bare Cu(111), F atom (bonded to 2 Cu of the surface; one of 3 alike) of reacted SF6 (split into F3S (with no bond to the surface) and 3 × F (on Cu)), coverage 1.14 per nm² / r2SCAN+rVV10 (remark: other products may be lower) / bond length F-Cu (to the surface) 2.10 Å / height above the adsorbate-free surface's top heavy atom 1.7 Å